{"formula": "ordered Sc0.25Ga0.25Al0.5N", "sg": "P2/m", "xc": "MACE-MPA-0+D3(BJ) (machine-learned potential)", "formation energy per atom [eV atom⁻¹]": -1.23}
{"formula": "TiPtAl2", "sg": "Fm-3m", "xc": "PET-OMat-S (machine-learned potential)", "volume [Å³/atom]": 15.2}
{"formula": "ZnZrRuRh", "sg": "F-43m", "xc": "DFT (PBEsol)", "elastic-constant Debye temperature T_D [K]": 367.7}
{"formula": "TiTaMoAl", "sg": "F-43m", "xc": "hybrid DFT (HSE06)", "formation energy per atom [eV atom⁻¹]": -0.31}